compound & space group & system & method & result \\
\hline
cesium hexafluorotantalate(01$\bar{1}$2) slab & R$\bar{3}$ & - & DFT-r2SCAN & surface energy 0.13 J m⁻² \\
YHf$_{3}$N$_{5}$ & Cmcm & - & DFT-r2SCAN & cell volume per atom 12.5 A^3/atom \\
BaMgCdBiSb & P2/m & - & DFT-r2SCAN & bulk modulus B 38 GPa \\
MgHg4Se5 & I-4m2 & - & r²SCAN+rVV10 & bulk modulus B 50 GPa \\
CsPb$_{2}$F$_{6}$ & Fm$\bar{3}$m & - & r²SCAN+rVV10, from the Fermi surface & direction-averaged plasma frequency 2.77 eV \\
sulvanite Cu$_{3}$NbTe$_{4}$ & - & temperature: 900, bands: hse06, carriers: electrons, doping: 19 & strained cells' levels (r²SCAN, without spin-orbit coupling) & conduction-band deformation potential 1.9 eV \\
HgCd2Te2Se & Cmc21 & (110) surface & r²SCAN+rVV10 & surface energy 0.29 J m⁻² \\
ordered CuInSe$_{1.5}$S$_{0.5}$ & C2 & - & DFT-HSE06 & HSE06 lattice thermal conductivity in the a direction at room temperature from the phonon BTE 5.94 W/m-K; lattice thermal conductivity along the b axis at room temperature from the Boltzmann transport equation with HSE06 5.44 W/m-K; BTE-predicted c-direction phonon thermal conductivity κ$_{ph}$ at room temperature in HSE06 5.29 W/m-K; HSE06 BTE mean free path Λ$_{50}$ at 50% thermal conductivity accumulation at room temperature 214.5 nm; isotopically pure mean κ$_{L}$ at room temperature (HSE06, BTE) 5.62 W/m-K; fraction of the scattering of heat-carrying phonons arising from four-phonon (4ph) processes in an HSE06 Boltzmann transport calculation at room temperature 16.2 % \\